Cs$_{3}$H$_{3}$S$_{2}$ [C2] / the Bethe-Salpeter equation (on r2SCAN's bands) / BSE-calculated electron–hole binding energy of the lowest-lying spin-singlet exciton: 1.029 eV / energy separation from S$_{1}$ to the first bright excitonic state: 0.000 meV / offset above S$_{1}$ of the lowest singlet exciton that is not optically dark: 0.000 meV / first bright exciton's total oscillator strength: 1.36 per nm³ / first bright exciton's oscillator strength in its most strongly absorbed polarisation: 4.1 per nm³ / E(S$_{1}$) − E(T$_{1}$): 464.2 meV
InMg$_{2}$Sc$_{3}$ [P-3m1] / anisotropic Eliashberg theory in r2SCAN / Tc within anisotropic Migdal-Eliashberg theory at the r2SCAN level: 0.0 K
ErPt2B2C [I4/mmm] / r²SCAN / V/N: 13 Å³/atom
CdBa$_{5}$Sb$_{2}$ [I4/mcm] / r2SCAN+rVV10 / computed bandgap energy: 0.0 eV